Calculated properties

Crystal  Symmetry  System  Functional  Result
C$_{16}$H$_{12}$CdCl$_{2}$N$_{4}$O$_{2}$  C2/c  (10$\bar{1}$) face, top layer H, then H (out of CH), a half-occupied layer of C, C (out of CH), H (out of CH), a half-occupied layer of C, C (out of CH), H and C  r2SCAN+rVV10  empty surface states below conduction bottom 0.11 eV; tensile surface stress averaged over directions 0.0 N/m
HfTi$_{2}$O  Cmmm  (021) face, top layer Ti, then HfO  r²SCAN  work function 3.8 eV